First-principles data

Task: estimate the DFT-LDA result for ordered TiTa₀.₅Nb₀.₅C₂ (Pmm2, no. 25).
Answer: atomic volume 10.3 Å3/atom

Task: estimate the GGA-PBEsol result for CsCl-type CoSi (Pm-3m).
Answer: average DOS within approximately ±0.2 eV of the Fermi level 0.895 states/eV per atom, mean Fermi velocity ⟨v_F⟩ 2.574 10⁵ m/s, spin polarisation near the Fermi level -54.61 % and largest local magnetic moment (spin contribution) 0.509 μ_B

Q: What does GGA-PBEsol give for CsAg2CeCl6 (R3)?
A: The elastic stiffness constant C44 is 5.22 GPa, the largest local magnetic moment (spin contribution) is 0.972 μ_B, the Poisson's ratio from the Hill-averaged bulk and shear moduli is 0.403, the speed of sound (longitudinal, polycrystalline) is 2.908 km/s, the transverse sound velocity v_t of the polycrystalline aggregate is 1.173 km/s and the Debye temperature (elastic) is 130.3 K.

Q: What does DFT-LDA give for K₂SeSO₅ (P1, no. 1) (remark: doubtful: it includes the strain energy of another functional's geometry)?
A: The formation energy per atom is -1.67 eV/atom.

Task: estimate the GGA-PBEsol result for AuRhO2 (P63/mmc).
Answer: electron effective mass m* 0.54 m_0

Q: What does rVV10 give for Sb₆S₃Se₂Te₄ (Cm, no. 8) (under an applied pressure of 4.5 GPa)?
A: The maximum distance from Te to its first-shell neighbors is 3.142 Å and the relative change in volume ΔV/V_0 is -9.443 %.

Q: What does HSE06+BSE give for ordered Ba₀.₅Ca₀.₅I₂ (Cmmm, no. 65)?
A: The index of refraction at 589 nm (excitons included) is 2.089.

Q: What does PET-OMAD-S (machine-learned potential) give for ordered CuIn₀.₅Ga₀.₅S₂ (I-4, no. 82) (under uniaxial strain of +1.5% in the [110] direction)?
A: The strain energy is 1.004 meV/atom and the uniaxial stress (tension positive) is 1.125 GPa.

Task: estimate the r²SCAN+rVV10 result for CaCd2Zn2Te5 (R3m) (+0.75% uniaxial strain along [0001]).
Answer: strain energy 0.355 meV/atom and uniaxial stress (tension positive) 0.455 GPa

Task: estimate the r2SCAN meta-GGA result for RhCu3 (Pmmm).
Answer: dimensionless electron–phonon coupling λ_el-ph 0.367 and mean free path of electrons at 300 K 7.690 nm

Q: What does HSE06 hybrid DFT give for NiIrZrLi (F-43m, no. 216)?
A: The softest optical mode frequency at q = 0 (negative if unstable) is 148.5 cm-1.

Q: What does rVV10 give for SnMgCd (P4/nmm, no. 129)?
A: The bulk modulus B is 41 GPa.

Q: What does DD-RSH-CAM give for ordered Ba₀.₇₅Ca₀.₂₅S (P4/mmm, no. 123)?
A: The theoretical VBM–CBM gap is 3.81 eV.

Task: estimate the r²SCAN+SOC result for MgHfZrPd (P4mm).
Answer: atomic volume 19.9 Å3/atom

Task: estimate the r²SCAN+rVV10 result for Ir2Te (P63/mmc).
Answer: formation energy per atom 0.34 eV/atom

Q: What does GGA-PBEsol give for Zn₄AgAu₃ (R-3m, no. 166) (under +1.12% shear between [0001] and [11-20])?
A: The average DOS within approximately ±0.2 eV of the Fermi level is 0.237 states/eV per atom, the strain energy is 0.091 meV/atom and the shearing stress (τ) is 0.215 GPa.

Q: What does PET-OMat-S (machine-learned potential) give for NbTiLa₂Ge₂ (P-4m2, no. 115)?
A: The softest optical mode frequency at q = 0 (negative if unstable) is 76.35 cm-1.

Q: What does GGA-PBEsol give for ordered Ba₀.₂₅Sr₀.₇₅O (Pm-3m, no. 221) (ε_biax = -2% in the (001) plane)?
A: The softest optical mode frequency at q = 0 (negative if unstable) is -54.31 cm-1.

Q: What does SevenNet-0 (machine-learned potential) give for GaAlB2N4 (Pm)?
A: The Debye temperature (elastic) is 922.8 K.

Q: What does HSE06 hybrid DFT give for Zn₃Se₂S (Cmc2₁, no. 36) (remark: doubtful: it includes the strain energy of another functional's geometry)?
A: The alloy formation enthalpy from the P63mc parent compounds ZnS and ZnSe is 4.024 meV/atom.

Task: estimate the SCAN result for wurtzite BeO.
Answer: theoretical E_g^dir 8.616 eV
When it is measured, the band gap is 10.59 eV (wurtzite).

Task: estimate the HSE03 result for Ti₂Nb₂CN₂ (Imm2, no. 44).
Answer: theoretical VBM–CBM gap 0.00 eV

Task: estimate the r2SCAN meta-GGA result for InLu₂F₇ (Cmmm, no. 65).
Answer: atomic volume 16.3 Å3/atom

Task: estimate the r2SCAN meta-GGA result for InScLuF₇ (Amm2, no. 38).
Answer: softest optical mode frequency at q = 0 (negative if unstable) -59.02 cm-1, average ε_∞ 2.714 and direction-averaged n(0) 1.647